Calculations on EuTiO₃Br (C2/m) with the free ion's multiplets yield a μ_eff (free f ion, 300 K) of 3.1 Bohr magnetons.